First-principles data

[r²SCAN+D3(BJ)-ATM] BaPt2P (I4_1/amd), point defect S_P, 1 out of 8: substitution energy E_sub = -0.3 eV
[r2SCAN meta-GGA] In3Ga5P8 (Cm), Ge substituting for Ga (site 2 of 5), 1 in 15 (remark: doubtful): calculated largest gap near EF = 0.544 eV
[HSE06 hybrid DFT] BeCdSe2 (I-42d), neutral point defect V_Cd, 32 atoms/cell: calculated largest gap near EF = 1.513 eV, calculated energy gap between occupied and unoccupied states = 0.613 eV, total spin moment per cell = 2 μ_B, largest atomic spin magnetic moment = 0.308 μ_B
[MGGAC] LiGaSe2 (I-42d): orientationally averaged effective hole mass (harmonic average) = 0.575 m_e, median ħω of optical transitions = 6.865 eV
[HSE06+D3] Mo2S3Te (P2/m), sheet, 2 layers: calculated lowest direct band-gap energy E_dir = 1.985 eV
[r2SCAN meta-GGA] SnPbSi4Ge6 (C2): cell volume per atom = 24 Å³ per atom
[HSE06 hybrid DFT] Nb4SnC2S (P-6m2), (11-20) surface plane, film 6.5 angstroms in thickness: calculated bandgap = 0.0 eV
[GGA-PBEsol] D022 TaAl3 (I4/mmm), La substituting for Ta, 1 in 9: substitution energy E_sub = 1.8 eV